First-principles data

With DFT-r2SCAN, we obtain for a (010)-oriented surface of Cs2Pb2STe2 (C2/m) (13.1 Å film) a calculated smallest valence-to-conduction band gap at the same k-point of 1.235 eV.
Calculations on the (100) surface of Rb2SrSnTe4 (I-42m) (13.0 Å film) with HSE12s yield a calculated smallest valence-to-conduction band gap at the same k-point of 2.094 eV.
Calculations on a (110)-oriented surface of sodium calcium phosphide (NaCaP) (F-43m) (19.0 Å film) with DFT-HSE06 yield a calculated smallest valence-to-conduction band gap at the same k-point of 2.271 eV.
Calculations on a (010)-oriented surface of K2S2O5 (P2_1/m) (6.1 Å film) with vdW-DF2 yield a calculated smallest valence-to-conduction band gap at the same k-point of 3.307 eV.
Calculations on a (10-10)-oriented surface of InAl2P2As (P6_3mc) (3.5 Å film) with PBEsol+D3 yield a calculated smallest valence-to-conduction band gap at the same k-point of 1.988 eV.
Calculations on CsLiTlBi intermetallic (R3m) with DFT (LDA) yield a calculated smallest valence-to-conduction band gap at the same k-point of 0.794 eV.
With HSE12s, we obtain for the (11-20) surface of RbHS (R3m) (12.9 Å film) a calculated smallest valence-to-conduction band gap at the same k-point of 3.915 eV.
Calculations on a (100)-oriented surface of ordered Mg0.5Cd0.5S (P-4m2) (18.3 Å film) with HISS yield a calculated smallest valence-to-conduction band gap at the same k-point of 3.539 eV.
Calculations on a (110)-oriented surface of lithium thallium zinc selenide (LiTlZnSe2) (C2/m) (11.6 Å film) with DFT-HSE06 yield a calculated smallest valence-to-conduction band gap at the same k-point of 2.478 eV.
With DFT-PBEsol, we obtain for a (010)-oriented surface of ordered Mg0.5Zn0.5S0.75Te0.25 (Cm) (10.0 Å film) a calculated smallest valence-to-conduction band gap at the same k-point of 2.427 eV.
With GW (G0W0 from r2SCAN), we obtain for a 2D slab of ordered GaSe0.5S0.5 (Pmn2_1) (1 layer) a calculated smallest valence-to-conduction band gap at the same k-point of 4.050 eV.
Calculations on a (100)-oriented surface of ordered Ga0.6Al0.4As0.4Sb0.6 (I-4m2) (6.3 Å film) with DFT-HSE06 (remark: doubtful: the cells may differ in a second way, such as a distortion that only some of them made, so their differences needn't come from the stated change) yield a calculated smallest valence-to-conduction band gap at the same k-point of 1.016 eV.
With HISS, we obtain for BaMgAsH (P3m1) a calculated smallest valence-to-conduction band gap at the same k-point of 3.267 eV and a harmonic mean of the directional hole effective masses of 0.580 mₑ.
With GW (G0W0 from r2SCAN), we obtain for a (001)-oriented surface of low-cristobalite beryllium difluoride (9.9 Å film) (remark: doubtful) a calculated smallest valence-to-conduction band gap at the same k-point of 12.37 eV.
Calculations on a (100)-oriented surface of yttrium indium vanadium oxide (YInV2O8) (I-4m2) (7.0 Å film) with HISS yield a calculated smallest valence-to-conduction band gap at the same k-point of 5.082 eV.
Calculations on a (110)-oriented surface of strontium palladium telluride (SrPdTe) (I4_1md) (4.7 Å film) with DFT-HSE06 yield a calculated smallest valence-to-conduction band gap at the same k-point of 1.130 eV.